## Mo₆N₂PtZn₃ (R32, #155)
DFT-r2SCAN results
crystal density: 10.55 g/cm³
energy relative to competing phases: 29 meV per atom
cohesive energy: 4.75 eV per atom
density of states at the Fermi level: 0.43 per eV per atom

## AlCu₂Ni(111) surface (P4/mmm, #123)
DFT-r2SCAN results
remark: on (111), next to Ni
DFT-r2SCAN reaction barrier for H₂ dissociation from the adsorbed molecular precursor: 0.02 eV
r2SCAN transition-state energy for H₂ dissociation: -0.20 eV

## As₃Ca₃Mg₂(11-20) surface (P6₃/mcm, #193)
r2SCAN+rVV10 results
specific surface energy: 0.66 J m-2

## O₆OsTl₂ (P4₂/mnm, #136)
r2SCAN, for its lowest face results
surface formation energy per unit area: 0.25 J m-2
ionisation potential (IP) of the facet: 4.59 eV